With r²SCAN, we obtain for AgBe2AlO4 (#166) an ε_elec from r2SCAN of 4.45.
With r2SCAN+DMFT at 600 K with a fixed double counting, we obtain for HfTaCo5Ni (#71) (double counting: fixed, kelvin: 600) a spectral weight on magnetic ions normalised to the total at the poorer edge of the DMFT energy gap, assigned 0 if there is no gap or a broad band sets it of 0.00 %.